Computed values

In2TeS (Fmmm) was studied in SCAN, where its computed energy gap equals 0.00 eV.
As measured, CuBr (F-43m) has a band gap of 3.08 eV. beta-CuBr (P63mc) was studied in PBE+D3(BJ), where its computed energy gap equals 0.53 eV.
AlGa2LuO6 (No. 8) was studied in DFT-LDA, where its computed energy gap equals 2.86 eV.
Rb2SiBrI5 (I4mm) was studied in DFT (PBEsol) (remark: doubtful: the gap is so narrow that the bands may be crossed or inverted), where its computed energy gap equals 0.07 eV.
Al2LaO6Sc (No. 44) (P = 3 GPa) was studied in r2SCAN+rVV10, where its computed energy gap equals 4.23 eV.
LiVP3O10H (C2) was studied in revPBE, where its computed energy gap equals 0.00 eV.
Within DFT (PBEsol), Ge (No. 206) (-3% equibiaxial strain in (111)) is found to have a computed energy gap of 0.00 eV.
Within DFT (PBEsol), CdF8Sr3 (No. 221) is found to have a computed energy gap of 4.61 eV.
Within DFT-LDA, SeTe2Zn3 (No. 12) is found to have a computed energy gap of 0.00 eV.
YGaAl2N4 (C2/m) (-0.5% uniaxial strain along [100]) was studied in HSE06@PBE, where its computed energy gap equals 3.15 eV.
Within r2SCAN meta-GGA, Ge7Ni7PtSi (No. 8) (-0.8% equibiaxial strain in (001)) is found to have a computed energy gap of 0.00 eV.
Within DFT (PBE), Hf2NbSi4Ti (No. 47) (+1.6% equibiaxial strain in (100)) is found to have a computed energy gap of 0.00 eV.